Simulation summary

When a Zn atom (neighbours O at 1.92, 1.98 and 2.00 Å; H at 1.70 Å; nearest metal Zn at 2.82 Å; 1.7 Å from the defect) at interstitial H (charge -1; as H on metal; nearest metals Zn at 1.7 Å, In at 1.8 Å, Ga at 2.5 Å, Zn at 3.3 Å and Zn at 3.3 Å) in a-InGaZnO4 (cooling rate 270 K/ps) is calculated with LAK ΔSCF on r2SCAN geometries (remark: not checked against measurements; a learned potential made the glass; usually not the lowest form at this charge; without the cell's charged background, about 0.2 eV higher per unit of positive charge), the core-electron binding energy shift ΔCEBE of Zn 2p from the Zn mean in the defect-free film is 0.23 eV.
When a Zn atom (neighbours O at 1.94, 1.98 and 2.01 Å; H at 1.64 Å; nearest metal Zn at 2.90 Å; 1.64 Å from the defect) at an O vacancy holding one H (charge +1; as H on metal; the missing O was bonded to 2 In and 1 Zn; nearest metals Zn at 1.8 Å, In at 2.1 Å, Zn at 2.7 Å, In at 2.7 Å and Zn at 2.9 Å) in amorphous ternary oxide containing indium and zinc in a mole ratio of 1 to 3 is calculated with LAK ΔSCF on r2SCAN geometries (remark: not checked against measurements; a learned potential made the glass; includes a lasting rearrangement of the glass; without the cell's charged background, about 0.2 eV higher per unit of positive charge), the core-electron binding energy shift ΔCEBE of Zn 2p from the Zn mean in the defect-free film is 0.11 eV.
When magnesium on the zinc site paired with a hydrogen interstitial defect in wurtzite zinc oxide (charge +1, atom: Zn with 4 O at 1.90 to 2.26 Å and 3 Zn at 2.73 to 2.74 Å, 2.1 Å from the defect) is calculated with r2SCAN ΔSCF (remark: such values missed their lab check, which had only other elements), the Zn 2p core-electron binding energy shift (ΔCEBE) relative to the pristine lattice is 1.08 eV, the initial-state contribution to the Zn 2p core-level shift relative to the perfect crystal is 1.33 eV and the screening contribution to the Zn 2p binding-energy shift with respect to the pristine crystal is -0.25 eV.